{"compound": "rutile (titanium(IV) oxide)", "system": "Ir-on-Ti substitution (Ir_Ti), charge +2, spin 3/2, about D2h symmetry, nucleus: Ti with 6 O at 1.93 to 2.06 Å, 3.63 Å from the atom with the most spin, mean of 4 alike", "method": "HSE", "remark": "not checked against measurements", "⁴⁷Ti quadrupolar coupling constant [MHz]": -22.6, "electric field gradient asymmetry parameter": 0.86}